Ca2CdZnSe4 (Amm2) by r2SCAN => calculated band-gap energy 1.99 eV
CdCu2SiS2Se2 (Fmm2, no. 42), at 2 GPa by DSH => calculated band-gap energy 2.46 eV
MoW3Si8 (P4/mmm, no. 123) by PBEsol+DMFT => calculated band-gap energy 0.00 eV
Ba2SSe (R-3m, no. 166) by HSE06 => calculated band-gap energy 2.94 eV
In2Al2PAs3 (C2/m, no. 12) by HSE06 => calculated band-gap energy 0.00 eV
calcium disilicide (P6/mmm, no. 191), on the lattice of BaSi2 by M06-SX => calculated band-gap energy 0.00 eV; vs experimental value: unstrained CaSi2 (Cc type, tetragonal): band gap = 0 eV (a metal, no gap)
Zn2CaBaGe2 (P-3m1, no. 164) by rSCAN => calculated band-gap energy 0.00 eV
SnSi7 (P-4m2, no. 115) by HSE12 => calculated band-gap energy 1.02 eV
AlInCu2Ag2Ti2 (P-4m2, no. 115) by HSE06 => calculated band-gap energy 0.00 eV
SnSi4C (Imm2, no. 44), at 8 GPa by r2SCAN+SOC => calculated band-gap energy 0.00 eV
Mn3Cd3S2Se4 (P-3m1, no. 164) by HSE06 (remark: not the ground state; doubtful) => calculated band-gap energy 0.52 eV
SrCs2S2O8 (R-3m, no. 166) by HSE06 => calculated band-gap energy 7.57 eV